Compound & Space group & Case & Functional & B-N bond length (most elongated bond of this type) under a shear strain of 0% [Å] & B-N bond length (most elongated bond of this type) under a shear strain of 1.4% [Å] & B-N bond length (most elongated bond of this type) under a shear strain of 3.5% [Å] & B-N bond length (most elongated bond of this type) under a shear strain of 7% [Å] & B-N bond length (most elongated bond of this type) under a shear strain of 8.8% [Å] & B-N bond length (most elongated bond of this type) under a shear strain of 10.5% [Å] \\
\hline
AlN & P63mc & ordered alloy with B on 1 of 8 Al sites, wurtzite structure, neutral Al7BN8 cell of symmetry P3m1, in shear on (10-10) along [-12-10], other stresses relaxed & DFT (r2SCAN) & 1.693 & 1.705 & 1.723 & 1.762 & 1.785 & 1.811 \\